SSeSi (Ima2, No. 46), +1% (010) biaxial strain by PET-OMAD-S+D3(BJ) (machine-learned potential) (remark: doubtful: it relaxed to a cell whose proportions differ from the given one's by over 8%) => atomic volume 23.8 Å³/atom
Ga3In2P4Sb (R3m, No. 160), +1.6% (0001) biaxial strain by PET-MAD-S 1.6 (machine-learned potential) => minimum optical phonon frequency ω_min at the Γ point (imaginary modes negative) 39.30 cm⁻¹
AgCuAl2S4 (I-42m) by PET-OMAD-S (machine-learned potential) => bulk modulus 80 GPa
Cu8Ru (I4/mmm, No. 139), at 9 GPa by r²SCAN => minimum optical phonon frequency ω_min at the Γ point (imaginary modes negative) 153.0 cm⁻¹
GeO6Y2Zn (R3, No. 146) by HISS+SOC => minimum optical phonon frequency ω_min at the Γ point (imaginary modes negative) 156.2 cm⁻¹
Mo2Si3C5 (R3m), +2% biaxial strain in the (0001) plane by r²SCAN => atomic volume 11.6 Å³/atom
Ag2In (C2/c, No. 15) by SevenNet-l3i5 (machine-learned potential) (remark: doubtful: it relaxed to a cell whose proportions differ from the given one's by over 8%) => heat of formation -0.05 eV atom⁻¹
AlGa4N6Sc (P3m1, No. 156) by r²SCAN => electron effective mass m* 0.22 mₑ
CuGaO6Si2 (R32, No. 155) by r²SCAN => minimum optical phonon frequency ω_min at the Γ point (imaginary modes negative) -175.1 cm⁻¹
KTe2Y (R3m, No. 160) by r²SCAN => mass per unit volume 4.411 g/cm^3, mean nearest-neighbor separation 3.210 angstrom, a 4.469 angstrom, unit cell dimension c 25.02 angstrom, mean distance between the potassium site and the 6 closest atoms 3.550 angstrom
AlO2Rb (I-42d, No. 122) by MACE-MPA-0 (machine-learned potential) (remark: without LO-TO splitting) => ω_max(Γ) 845 cm⁻¹
BePb2SSe2 (P-3m1, No. 164) by HSE06 => DOS within ~0.2 eV of E_F 0.027 states/eV per atom
AuCs3I2 (I4/mmm, No. 139) by HSE06 => heat of formation -1.25 eV atom⁻¹
Pb4Se3S5 (Cm) by r²SCAN => DOS within ~0.4 eV of E_F 0.402 states/eV per atom, highest phonon frequency at q = 0 for the cell used in the calculation 263.0 cm⁻¹, E_mix (ref. PbS2 and PbSe2, both Fd-3m) 1.149 meV/atom
ScSrTe3 (C2/m, No. 12) by PBEsol (remark: doubtful) => electron effective mass m* 0.87 mₑ
Ca2MgBiAs (Cmc21) by PBEsol (remark: doubtful) => low-frequency dielectric constant 21.2
Au2LuO6Sc (P2/m, No. 10), +3% (100) biaxial strain by r²SCAN => longest center-to-vertex distance in the O coordination polyhedron 2.181 angstrom, strain component in the direction normal to (100) -1.546 %
AlPS4 (I-4) by M11 => calculated smallest direct gap 8.609 eV
NaScSeTe (R3m, No. 160) by r²SCAN => atomic volume 25.8 Å³/atom
As (R-3m, No. 166) by LDA => highest phonon frequency at q = 0 for the cell used in the calculation 316.6 cm⁻¹
PtI2Br2 (P2/m) by r2SCAN+D3(BJ) => atomic volume 30.2 Å³/atom
cubic spinel GeO4Zn2 by HSE06 => calculated energy band gap 3.47 eV [experiment: GeO4Zn2 (R-3): band gap 4.68 eV]
Hf2Ti2N4SO (Amm2) by SevenNet-0 (machine-learned potential) => highest phonon frequency at q = 0 for the cell used in the calculation 769.7 cm⁻¹
Al4Au3Ca2Pt3 (Cmmm, No. 65) by r2SCAN+D3(BJ)-ATM => atomic volume 18.3 Å³/atom
F6HfInNa (P312, No. 149) by PBEsol => electron effective mass m* 0.72 mₑ
AgCaCuIn (F-43m, No. 216) by PBEsol => bulk modulus 68 GPa
Cs2P2SO5 (Imm2), +2% biaxial strain in the (001) plane by PBEsol (remark: without LO-TO splitting) => ω_max(Γ) 1220 cm⁻¹
La3Sb4Sc4Y (I4mm, No. 107), [001]–[100] shear strain: +1.8% by PBEsol (remark: without LO-TO splitting) => ω_max(Γ) 239 cm⁻¹
BaCu2O2 (I41/amd) by sX-LDA => calculated smallest direct gap 2.982 eV
AlAsInP (Pmm2, No. 25) by BEEF-vdW => calculated smallest direct gap 0.896 eV
Cl3FRb2V (Immm, No. 71) by MACE-MPA-0 (machine-learned potential) (remark: not the ground state; without LO-TO splitting) => ω_max(Γ) 326 cm⁻¹
Zr2CoIr3In2 (C222), +1% biaxial strain in the (010) plane by PBEsol (remark: without LO-TO splitting) => ω_max(Γ) 246 cm⁻¹